First-principles data

According to r²SCAN+rVV10, layered hexagonal (held flat) AlN with Zn on 16.7% of the cation sites and Zr on 16.7% of the cation sites (clamped to the wurtzite phase's (0001) plane at 0% biaxial strain, one quasi-random Al32Zn8Zr8N48 cell) has an ECN(N) of 3.4 and an average bond distance of N to its bonded neighbors of 1.879 Å.
At the PBEsol ΔSCF on r²SCAN+rVV10 geometries level, a C atom (in C4H11O3P; bonded to 2 H and 2 C; C-C 1.53 Å) of reacted BuPO3H2 (bonded to the surface, from which Cl came loose) on Si(100)-(2×1), with one Cl on each dimer atom (coverage 0.42 per nm²) (remark: its lab check passed, but had no case like this; other products may be lower) shows a C 1s core-level binding energy (CLBE, from the surface's pre-adsorption vacuum level, aligned to one measured peak) of 290.66 eV.
At the GGA-PBEsol level, a 2-atom Mg cluster on bare rutile TiO2(110) (lowest form found, unreacted with the surface) (remark: the same calculation in r2SCAN+rVV10 missed its lab check; depends on the slab's thickness) shows a binding energy per atom relative to isolated adatoms (positive = bound) of 0.01 eV, a detachment energy of one atom to an isolated adatom of 0.03 eV, an E_f/atom, referenced to the bulk metal of -0.63 eV and a cluster binding energy per atom with respect to atoms in vacuum (> 0 if bound) of 2.35 eV.
At the HSE06 on r²SCAN geometries level, a Zn atom (bonded to 3 O and 1 H; to 3 O without the defect; 1.69 Å from the defect) at an O vacancy holding two H (charge +2; as one H on metal and a hydroxyl; the missing O was bonded to 2 Ga and 1 Zn; nearest metals Zn at 1.7 Å, Ga at 1.8 Å, Ga at 3.0 Å, Ga at 3.1 Å and Ga at 3.6 Å) in amorphous Ga-Zn-O with Ga:Zn = 1:1 (remark: such values missed their lab check; a learned potential made the glass; includes a lasting rearrangement of the glass) shows a ⁶⁷Zn NMR quadrupolar coupling parameter C_Q of -32.4 MHz.
According to LAK, oxygen vacancy in TiN(001)/monoclinic HfO2(010)/TiN(001) capacitor stack with 7.5 nm⁻² of additional oxygen (interface 1, m-HfO2 side, 9.6 Å from the electrode's surface plane, site bonded to 4 Hf, 9.4×10¹³ /cm²) (remark: one site in one model) has a charge state of the defect when the electrode sets the Fermi level of 1 e and an electrons donated by the defect to the electrode (Bader) of 0.37.
At the HSE level, N on O's site next to Si on Hf's site in HfO2 (space group Pca21) (charge 0, spin 1/2, on the O site with 3 Hf at a mean 2.10 Å, about C1 symmetry, nucleus: O with 4 Hf at 2.11 to 2.27 Å, 2.88 Å from the atom with the most spin) (remark: this charge is never the stable one; the electron may be partly the host's own) shows an integrated p spin density inside the atomic PAW sphere of 0.013 electrons.
According to r²SCAN ΔSCF on r²SCAN+rVV10 geometries, a Ti atom (in C6H18N3Ti; bonded to 3 N, and to O of the surface) of the adsorbed product of the step O-H* + Ti(NMe2)4 → O-Ti(NMe2)3* + HNMe2 on Ge(100)-2×1 surface saturated with H–Ge–Ge–OH dimers, all oriented the same way within a row (adsorption density 0.78 nm⁻²) (remark: its lab check passed, but had no case like this; its calibration, in a metal, may not carry over; the product may have lower forms; less sure, as electrons probably drifted into a level that the hole pulls down; less sure for a transition metal in a compound) has a Ti 2p3/2 core-level binding energy (CLBE, from the surface's pre-adsorption vacuum level, aligned to one measured peak) of 460.36 eV.
At the GGA-PBEsol level, (Sr, Zr) co-doped layered hexagonal GaN with 12.5% Sr and 12.5% Zr on the cation sites, layers held flat (no applied stress, one SQS realization with cell contents Ga36Sr6Zr6N48) (remark: not checked against measurements) shows a cell parameter a of 3.485 Å and a cell length c of 4.765 Å.
According to r²SCAN, HfC (space group Fm-3m) (stretched along [110], otherwise unconstrained) (remark: past the first instability in r2SCAN) has a length of the most stretched Hf–C bond at 32.5% tensile strain of 2.689 Å and a length of the most stretched Hf–C bond at 35% tensile strain of 2.715 Å.
At the HSE06 on r²SCAN+rVV10 geometries level, monoclinic HfO2, space group P21/c, with Ti substituted on 12.5% of the cation sublattice (coherent with the (001) plane of the polar phase at +2% biaxial strain, in its own most stable orientation, one SQS supercell (Hf28Ti4O64)) (remark: not checked against measurements) shows a relative energy with respect to the ferroelectric Pca2_1 film of -85.8 meV per formula unit.
At the HSE level, interstitial O near the interface of amorphous HfO2 on amorphous In2O3 (5.0 Å into the amorphous In2O3 from interface 2, bonded to 2 In + 1 O at charge +2, bonded to 3 In at charge -2) (remark: one site in one model; its depth differs with its charge) shows a net spin moment of the cell at charge +2 of 0.00 μB, a nearest-neighbor distance of the O atom, to O, charge state +2 of 1.415 Å and an IAO atomic charge of O for the defect in charge state +2 of -0.41 e.
According to r²SCAN+rVV10//rev-vdW-DF2, *SiClCH3 → *SiCH3 + *Cl on the Si/Ti-terminated Ti5Si3(0001) facet (remark: the same calculation in rev-vdW-DF2 missed its lab check; run without spin, with rev-vdW-DF2's change with spin added; the program warned about an electronic state; the barrier may be too low, as DFT didn't follow the whole path; the saddle is mainly another motion than the bond's breaking) has an activation energy (E_a) relative to the adsorbed reactant state of 0.23 eV.
At the r²SCAN+rVV10 level, an isolated Mg atom adsorbed on the basal plane of single-layer 1T-ZrS2 (remark: may depend on the cell and k-mesh) shows a minimum adatom–S distance at the TS of the lowest-barrier hop of 2.29 Å, a transition-state height above the clean surface's topmost atom, for the lowest-barrier hop of 1.21 Å, a net Bader charge at the saddle point of the lowest-energy hopping path of 1.66 e and a magnitude of the adatom's Hirshfeld spin moment at the transition state of the lowest-barrier hop of 0.02 μB.
According to HSE06 on r²SCAN geometries, an O atom (bonded to 2 In, 1 Ga and 1 Zn at 1.86 to 2.27 Å) in amorphous mixed oxide of indium, gallium and zinc in the atomic proportions 3:2:1 (pristine structure from quench run 8) (remark: such values missed their lab check; a learned potential made the glass; the sign means little, as η is near 1) has a nuclear quadrupole coupling constant C_Q of ¹⁷O of 2.29 MHz.
According to GGA-PBEsol, a SrZrO3–BaZrO3 perovskite superlattice with (001) orientation (1/1 cation-plane period, relaxed to zero stress, P21/m symmetry, pseudocubic axes a ≤ b, monodomain at 0 K with the strain fixed) (remark: not checked against measurements) has a Tr(ε_static)/3 of 44.1, a static permittivity ε_⊥ perpendicular to the layers of 45.1, a total (electronic + ionic) dielectric constant along a of 43.1, a zero-frequency dielectric constant for E ∥ b of 44.1 and a c-axis static dielectric constant of 45.1.
At the LDA level, Al,H-codoped t-ZrO2 (P42/nmc) with 6.25% Al on the cation sublattice and 3.12% H on the anion sublattice (no applied stress, one SQS realization with cell contents Zr30Al2O62H2) (remark: not checked against measurements) shows an average high-frequency dielectric constant ε_∞ of 5.50.